Within r²SCAN+rVV10 on r²SCAN geometries, an added Cu atom in a-Si3N4 (lowest-energy site per supercell, averaged over supercells) (remark: not checked against measurements; a learned potential made the glass; the guest binds to a flaw of the glass in some cells; a charge between them is left out, as it didn't stay on the guest) is found to have a transition level above valence band (+1/-1) of 1.92 eV.
SrTiO3 (perovskite) ((111) film clamped to the lattice of SrIrO3, space group Cc, pseudocubic axes a ≤ b ≤ c, single domain at 0 K and fixed strain) was studied in DFT (PBEsol) (remark: the same calculation in r2SCAN+rVV10 missed its lab check; functionals disagree on how polar it is; seems to include a switch that may be irreversible; the cell is polar, so this may be a frozen ferroelectric's response; its symmetry isn't settled; r2SCAN+rVV10 missed a lab check of how strain shifts anatase's soft mode; omits the quantum motion that keeps real SrTiO3 non-polar), where its polarization induced by 1 MV/cm (normal to the film, in the softer sense) equals 39.01 μC/cm² and its energy density stored at 1 MV/cm (normal to the film, in the softer sense) equals 5.27 J/cm³.
A suspended (111)-oriented film, 0.74 nm in thickness, of NiAl (space group Pm-3m, no. 221) (thickness 9 atomic layers, two Al-terminated surfaces, plus an ordered top-side F adlayer, areal density 7.1 at./nm²) was studied in r2SCAN meta-GGA, where its density of states at the Fermi level (per atom of the conductor) equals 0.506 states/(eV atom).
A Zn atom (bonded to 5 O at 1.90 to 2.29 Å) in amorphous oxide of Ga and Zn in the atomic ratio 5:1 (non-defective cell, melt-quench realization 2) was studied in LAK on r²SCAN geometries (remark: such values missed their lab check; a learned potential made the glass), where its quadrupole coupling C_Q of ⁶⁷Zn equals -24.2 MHz.
Within r²SCAN+rVV10//rev-vdW-DF2, the step HCOOH* + F* → HCOO* + HF* on Ir(111) with a preadsorbed F coverage of 11.6 nm⁻² (A = 1.03 nm²) (remark: the same calculation in rev-vdW-DF2 missed its lab check on clean surfaces' barriers; only an estimate, as no saddle converged) is found to have an activation barrier from the separately adsorbed reactants of 0.56 eV and an energy of the transition state less that on the clean surface, both relative to the gas of -0.18 eV.
The reaction Si-O + HF → Si-F + H-O of one molecule with one Si-O bond in amorphous Si40O70 (SiOₓ, x = 1.75) (for a representative 1.63 Å Si–O bond, attacked Si coordinated by 3 O and 1 Si, leaving O by 2 Si, Si–O–Si angle 147°) was studied in PBE0-D3(BJ) on r²SCAN+rVV10 geometries (remark: not checked against measurements; the glass is a bond-switching model), where its energy of the molecule beside the bond before it reacts (relative to the free gas and the empty glass) equals -0.25 eV.
A N interstitial in diamond cubic Si (N↑ − N↓ equivalent to 1 μB at q = 0 and 0 μB at q = -1, higher-lying local minimum at q = 0) was studied in r2SCAN meta-GGA (remark: from an extrapolated curve; such barriers missed their lab check, and real ones can be far lower), where its classical capture barrier from the configuration-coordinate curves (hole capture at charge -1) equals 0.03 eV.
A Ge atom (bonded to 2 Si at 2.36 to 2.38 Å, 1 Ge at 2.44 Å and 1 Sb at 2.63 Å; bonded to the added Sb; 1.8 Å into the Si0.75Ge0.25 from the Si0.75Ge0.25/SiO2 interface at the channel's lower face) at a Si dangling bond (backed by two Ge and one O) with Sb in place of the Si (charge 0; at the Si0.75Ge0.25/SiO2 interface at the channel's lower face) in a stack of HfO2/SiO2 on strained Si0.75Ge0.25(001) with the in-plane lattice constant of Si was studied in PBEsol ΔSCF on HSE06 geometries (remark: atoms' shifts narrowly missed their lab check; one small model of the interface; the alloy is an ordered stand-in), where its core-level Ge 2p binding-energy shift (relative to the mean line inside the Si0.75Ge0.25 without the defect) equals -0.01 eV, its initial-state part of the Ge 2p shift (relative to the mean line inside the Si0.75Ge0.25 without the defect) equals -0.04 eV and its final-state (screening) part of the Ge 2p shift (relative to the mean line inside the Si0.75Ge0.25 without the defect) equals 0.03 eV.
Within r²SCAN+rVV10, a Sb atom (bonded to 3 Cu of the surface) of reacted SbCl3 (split into Sb (on Cu) and 3 × Cl (on Cu)) on bare (111)-oriented copper surface (areal coverage of 1.14 per square nanometer) (remark: other products may be lower) is found to have a shortest bond length Sb-Cu (to the surface) of 2.50 Å, a longest bond length Sb-Cu (to the surface) of 2.51 Å and a height above the adsorbate-free surface's top heavy atom of 2.0 Å.
Within r2SCAN meta-GGA, ZnO (P63mc) with H on 2.08% of the O sites (8.8×10²⁰ cm⁻³) (periodic array of neutral dopants, at the undoped r2SCAN lattice, site symmetry 3m, no spin-orbit coupling) (remark: the same calculation in HSE06 missed its lab check; another form is close in energy, and other methods may prefer it) is found to have an optical effective mass along c (undoped host with as many electrons in rigid bands) of 0.425 m_e and an optical effective mass perpendicular to c (undoped host with as many electrons in rigid bands) of 0.444 m_e.
an isolated system of one neutral calcium atom and one neutral germanium atom (spin treatment: unrestricted, state: lowest found) was studied in scalar-relativistic ωB97M-V (remark: unlike r2SCAN's), where its net number of unpaired spins (0.45 Å apart) equals 2, its net number of unpaired spins (0.5 Å apart) equals 2 and its net number of unpaired spins (0.9 Å apart) equals 0.00.
The etch step (*Ge)(*GeH)(*Si)SiF + HF(g) → (*GeH)(*Si)SiF2 + *GeH (HF breaking the Si-Ge back bond) on (100)-oriented Si0.5Ge0.5 with a 2×1 surface whose dimer atoms each carry one H (target Si bound before the step to F at 1.61 Å, another Si at 2.36 Å and two Ge neighbours at 2.39 and 2.46 Å, 2.39 Å bond severed, in-plane cell area 1.22 nm²) was studied in HSE06-D3(BJ)//r²SCAN+rVV10 (remark: not checked against measurements; one random arrangement of the alloy), where its adsorption energy before reaction (negative if bound) equals -0.33 eV and its reaction energy (from the separated reactants to the product) equals -0.50 eV.
gaseous RhCp(PMe3) (name: (cyclopentadienyl)(trimethylphosphine)rhodium) was studied in B2GP-PLYP-D3(BJ)//ωB97X-D3(BJ) (remark: the singlet is spin-contaminated, so the true gap may differ much; a ground state's spin is unsure), where its electronic energy of the singlet relative to the triplet equals 0.04 eV.
Pd incorporated on the Ge sublattice in GeSi3 (space group P-4m2, no. 115) (alloy with ordered site occupancies) was studied in r2SCAN meta-GGA, where its distance from the Pd atom to its nearest neighbour, Si (charge +1) equals 2.36 Å, its displacement of the Pd atom from the lattice site (charge +1) equals 0.06 Å, its distance from the Pd atom to its nearest neighbour, Si (charge 0) equals 2.34 Å, its displacement of the Pd atom from the lattice site (charge 0) equals 0.05 Å, its distance from the Pd atom to its nearest neighbour, Si (charge -1) equals 2.33 Å and its displacement of the Pd atom from the lattice site (charge -1) equals 0.03 Å.
Within LAK on r²SCAN geometries, an O atom (bonded to 1 In and 2 Ga at 1.82 to 2.22 Å) in amorphous In-Ga-Zn oxide (In:Ga:Zn = 3:2:1) (defect-free, quenched sample 2) (remark: such values missed their lab check; a learned potential made the glass) is found to have a quadrupole coupling C_Q of ¹⁷O of 5.01 MHz.
An O atom (bonded to 2 Ga and 1 Zn; 2.70 Å from the defect) at interstitial H (charge +1; as a hydroxyl; nearest metals Zn at 2.4 Å, Zn at 2.5 Å, In at 2.7 Å, Ga at 2.7 Å and Zn at 2.8 Å) in amorphous InGaZnO4 (cooled at 3 K/ps) was studied in r2SCAN meta-GGA (remark: such values missed their lab check; a learned potential made the glass; includes a lasting rearrangement of the glass), where its quadrupole coupling C_Q of ¹⁷O equals 5.47 MHz and its field-gradient asymmetry η equals 0.80.
The reaction O-[C3H9Si]* + HfCpCl3 → O-Hf(C5H5)Cl2* + [C3H9Si]Cl (HfCpCl3 = trichloro(cyclopentadienyl)hafnium) at a full inhibitor layer of (dimethylamino)trimethylsilane (bound by SiMe3(NMe2) + H* → SiC3H9* + C2H7N; 2.5 per nm²), less one molecule per cell, on a-HfO2 slab with 6.7 surface OH per nm² (1.19 nm² slab cell, gas phase at 10 Pa) was studied in transition-state theory on rev-vdW-DF2//r²SCAN+rVV10 (remark: not checked against measurements; one patch of a glass that a learned potential made; with estimated vibrations), where its log10 of the net rate per site in s⁻¹, ignoring competing reactions (150 °C) equals -15.8, its log10 of the net rate per site in s⁻¹, ignoring competing reactions (250 °C) equals -13.4 and its log10 of the net rate per site in s⁻¹, ignoring competing reactions (350 °C) equals -11.7.
Within scalar-relativistic Hartree-Fock, an isolated pair of neutral Ru and Te atoms (lowest electronic state found, head-on collision, by centre-of-mass energy) (remark: not checked against measurements) is found to have a distance of closest approach (at 1000 eV) of 0.714 Å and a distance of closest approach (at 3000 eV) of 0.514 Å.
the electron-impact cleavage of gaseous [AlH3]2 into the monomer cation AlH3⁺, a neutral AlH3 monomer and 2 outgoing electrons was studied in PBE0-D3(BJ)//ωB97X-D3(BJ) (remark: not checked against measurements), where its thermochemical threshold energy at 0 K equals 11.76 eV.
a Si dangling bond (backed by two O and one Ge) near the interface of SiO2 on Ge(001) (a-SiO2 side of interface 2, d = 1.1 Å) was studied in TASK (remark: one site in one model; shallow levels aren't counted), where its stable charge across the gap of Ge equals 1 e.
Within r2SCAN meta-GGA, a Zn atom (bonded to 5 O; 2.75 Å from the defect) at interstitial H (charge +1; as a hydroxyl; nearest metals Zn at 2.6 Å, Zn at 2.6 Å, In at 2.6 Å, Zn at 2.8 Å and Zn at 2.8 Å) in amorphous In-Ga-Zn oxide (In:Ga:Zn = 5:1:6) (remark: not checked against measurements; a learned potential made the glass; includes a lasting rearrangement of the glass; without the cell's charged background, about 0.2 eV higher per unit of positive charge; with the core hole its sign may differ) is found to have an initial-state Zn 1s binding-energy shift (relative to its element's mean in the defect-free film) of -0.22 eV and an initial-state Zn 1s binding-energy shift (relative to the same atom without the defect) of 0.04 eV.
The reaction SiH4(g) → SiH3* + H* (dissociative adsorption; SiH3 goes to the N atom and H to the Al atom) at two bonded surface atoms (bare Al and bare N) on clean (10-10) surface of AlN (surface supercell of 1.23 nm²) was studied in r²SCAN+rVV10, where its length of the new Si-N bond in the product equals 1.72 Å and its length of the new H-Al bond in the product equals 1.61 Å.
Within DFT-LDA, polar orthorhombic Hf0.5Zr0.5O2 (space group 29) with a cation-site Ti fraction of 12.5% ((001) film, 0% biaxial strain, Hf14Zr14Ti4O64 SQS cell, single domain, axis 1 = long axis, axis 3 ∥ P (fluorite reference)) (remark: not checked against measurements) is found to have a piezoelectric constant e33 of -1.88 C/m², a piezoelectric constant e31 of -2.13 C/m², a piezoelectric constant e32 of -1.93 C/m², a piezoelectric constant e15 of -0.39 C/m² and a piezoelectric constant e24 of 0.85 C/m².
Within ωB97M-V/SMD//B3LYP-D4 with no outer waters, the [Co(NH3)(H2O)5]2+ cation in aqueous media (S = 3/2 state in an octahedral environment) is found to have a Wiberg bond order from Co to ammonia of 0.23, a lowest Wiberg bond order from Co to water of 0.15 and a highest Wiberg bond order from Co to water of 0.16.
Within LAK on r²SCAN geometries, a Ga atom (neighbours O at 1.83, 1.87 and 1.89 Å; H at 1.60 Å; nearest metal Ga at 3.14 Å; 1.6 Å from the defect) at interstitial H (charge -1; as H on metal; nearest metals Ga at 1.6 Å, In at 2.1 Å, Ga at 2.9 Å, Ga at 3.3 Å and Ga at 3.7 Å) in In-Ga-Zn oxide (amorphous, 2:1:1 metal atomic ratio) (remark: such values missed their lab check; a learned potential made the glass; usually not the lowest form at this charge; includes a lasting rearrangement of the glass) is found to have a quadrupole coupling C_Q of ⁷¹Ga of -14.4 MHz and a field-gradient asymmetry η of 0.15.
Within CCSD(T)//ωB97X-D3(BJ), the gas-phase dissociative ionization e⁻ + CH3C≡CH → CH2C≡CH + H⁺ + 2 e⁻ (parent molecule: propyne) is found to have a thermochemical threshold energy at 0 K of 17.49 eV.
Within scalar-relativistic r²SCAN, an isolated system of one neutral nitrogen atom and one neutral scandium atom (spin treatment: unrestricted, state: lowest found) is found to have a net number of unpaired spins (1.4 Å apart) of 0.00.
Within HISS, Na incorporated on the Ga sublattice in wurtzite GaN (total magnetization (μB): 3 for q = +1, 2 for q = 0) (remark: the spin is unsure; such values missed their lab check) is found to have a relaxation energy (charge +1, from the geometry of charge 0) of 0.67 eV, a Huang Rhys factor (charge +1, from the geometry of charge 0) of 17, an effective phonon energy (charge +1, along the +1/0 configuration coordinate) of 35 meV, a relaxation energy (charge 0, from the geometry of charge +1) of 0.72 eV, a Huang Rhys factor (charge 0, from the geometry of charge +1) of 17 and an effective phonon energy (charge 0, along the +1/0 configuration coordinate) of 38 meV.
Vacancy-mediated Si diffusion on the Zr sublattice in baddeleyite (ZrO2) (path: the lowest for long-range travel within one plane, charge -4) was studied in r2SCAN meta-GGA (remark: a rival form or path lies close; not checked against measurements), where its lowest principal value of the saddle's elastic dipole less the ground state's orientation average (positive if it expands the crystal) equals -30.3 eV, its middle principal value of the saddle's elastic dipole less the ground state's orientation average (positive if it expands the crystal) equals -17.9 eV and its highest principal value of the saddle's elastic dipole less the ground state's orientation average (positive if it expands the crystal) equals -0.5 eV.
Cl loss from CH3Cl* to give CH3* and Cl* on the N-terminated (10-11) facet of epsilon-TaN was studied in harmonic transition-state theory on RPBE//rev-vdW-DF2, where its log10 of the forward rate constant in s⁻¹ (200 °C) equals 12.5, its log10 of the forward rate constant in s⁻¹ (300 °C) equals 12.7, its log10 of the forward rate constant in s⁻¹ (400 °C) equals 12.9, its log10 of the backward rate constant in s⁻¹ (300 °C, per site at unit coverages) equals -9.5 and its log10 of the reaction probability per collision from the gas (300 °C) equals 0.0.
Within r²SCAN+rVV10, (dimethylamino)trimethylsilane adsorbed on amorphous Al2O3 with 7.2 F per nm² (1.11 nm² cell) (remark: not checked against measurements; one patch of a glass that a learned potential made; the slab has a lower form) is found to have a molecular adsorption energy (negative if bound) of -1.91 eV.
A C atom (in C6H18N3Sn; bonded to 3 H and N; one of 6 alike) of the adsorbed product of the step N-H* + Sn(NMe2)4 → N-Sn(NMe2)3* + HNMe2 on β-Si3N4(0001) with 6.0 NH2 and 6.0 NH per nm² (coverage 0.67 per nm²) was studied in r²SCAN ΔSCF on r²SCAN+rVV10 geometries (remark: not checked against measurements; the product may have lower forms), where its core-level C 1s binding-energy shift (relative to C bonded to 3 H and N in gaseous Sn(NMe2)4) equals -0.96 eV, its initial-state part of the C 1s shift (relative to C bonded to 3 H and N in gaseous Sn(NMe2)4) equals -0.14 eV and its final-state (screening) part of the C 1s shift (relative to C bonded to 3 H and N in gaseous Sn(NMe2)4) equals -0.82 eV.